Calculated properties

crystal & space group & case & theory & remark & result \\
\hline
orthorhombic scandium tantalate & Cmc21 & - & PBE & doubtful: it includes the strain energy of another functional's geometry & formation energy -3.2 eV per atom \\
cubic Pt1 Sb1 Sc1 & F-43m & lattice fixed to that of ScNiSb & HSE06 & - & computed band gap 1.1 eV \\
monoclinic Hf2 Pt1 S8 Sn1 & P2/m & - & r²SCAN+rVV10 & doubtful: it includes the strain energy of another functional's geometry & formation energy -1.2 eV per atom \\
La4O4SSe & P2/m & +2.4% biaxial strain in the (001) plane & LDA & - & computed smallest direct gap 2.433 eV \\
SnCdSSe & - & sheet & HSE06 & doubtful & ionization potential 4.4 eV \\
orthorhombic Mo2 Te8 Ti1 W1 & Pmm2 & - & LDA & - & density of states within about 0.4 eV of the Fermi level 0.426 states/eV per atom \\
monoclinic Ge1 Si6 Sn1 & Cm & under biaxial strain of +1.6% in the (010) plane, other dimensions fixed & PBE & - & mean distance to the nearest neighbour 2.429 Å; shortest distance from Ge to its first shell of neighbours 2.419 Å; longest distance from Ge to its first shell of neighbours 2.488 Å \\
Co3Ni3Cd2C2 & P4mm & +1.5% biaxial strain in the (110) plane & PBE & - & density of states within about 0.2 eV of the Fermi level 0.807 states/eV per atom; spin polarisation near the Fermi level 12.87 %; largest spin moment on one atom 0.443 μB; energy relative to the unstrained cell 4.610 meV/atom; mean in-plane stress, positive in tension 4.296 GPa \\